When substitutional yttrium on an tungsten site in a-W36Si14N50 (averaged over the different sites) is calculated with RPBE on r2SCAN geometries (remark: not checked against measurements; a learned potential made the glass; sites were chosen for an easy hop of the host's atom), the activation barrier for a jump into an adjacent vacant W site is 1.01 eV.

We ran PBEsol on r2SCAN geometries on substitutional silicon on an tungsten site in a-W50Si20N30 (averaged over the different sites) (remark: not checked against measurements; a learned potential made the glass; some hops don't start from their lowest state; sites were chosen for an easy hop of the host's atom) and found that its activation barrier for a jump into an adjacent vacant W site is 0.54 eV.

When substitutional niobium on an tungsten site in a-W4N (averaged over the different sites) is calculated with RPBE on r2SCAN geometries (remark: not checked against measurements; a learned potential made the glass; sites were chosen for an easy hop of the host's atom), the activation barrier for a jump into an adjacent vacant W site is 0.52 eV.

When substitutional zirconium on an tungsten site in a-Ni55W45 (averaged over the different sites) is calculated with r²SCAN (remark: not checked against measurements; a learned potential made the glass; some hops end in hardly any well; only 1 site gave a value; sites were chosen for an easy hop of the host's atom), the activation barrier for a jump into an adjacent vacant W site is 0.38 eV.